DFT results

According to HSE12s, the (100) surface of Cs2OsCl5Br (I4mm) (7.3 Å film) has a calculated band gap of 1.85 eV. According to HSE06, NbTi3 (Amm2) has a calculated band gap of 0.00 eV. Experiment gives NbTi3 (phase not stated) a band gap of 0 eV (a metal, no gap). At the r2SCAN+D4 level, the (100) surface of alpha-TeO2 (P41212) (12.1 Å film) shows a calculated band gap of 3.38 eV. Experimentally, bulk TeO2 (α, P41212) has an optical gap of 3.75 eV. At the evGW@r2SCAN level, SnHgK2Te4 (I-42m) shows a calculated band gap of 1.68 eV.